Pca2_1 ZrO2 (101) slab in vacuum (8 cation layers), P ∥ c, 1 NH3(ads) per face, 37 Å² cell | PBEsol on r2SCAN+rVV10 geometries (remark: not checked against measurements) | energy of the crystal that it was cut from relative to the bulk monoclinic (P21/c) phase: 52.3 meV per cation
a free-standing (010) film of 2 cation layers cut from antipolar orthorhombic (Pbca) Hf0.5Zr0.5O2, indexed on a 10.0 × 5.2 × 5.1 Å cell, Hf and Zr in alternate planes, bare | LDA on r2SCAN+rVV10 geometries (remark: not checked against measurements) | energy of the crystal that it was cut from relative to the bulk monoclinic (P21/c) phase: 26.8 meV per cation
a free-standing (101) film of 10 cation layers cut from polar orthorhombic (Pca21) HfO2, polar axis c, bare | PBEsol on r2SCAN+rVV10 geometries (remark: not checked against measurements) | energy of the crystal that it was cut from relative to the bulk monoclinic (P21/c) phase: 60.0 meV per cation